Simulation summary

With HSE06, we obtain for Nb4PbSrO12 [No. 10] (with the lattice vectors of BaSrNb4O12) a calculated band gap of 3.91 eV.